PbSe, two-dimensional (2D) nanosheet / r2SCAN meta-GGA (remark: without LO-TO splitting) / highest zone-center phonon 178 cm-1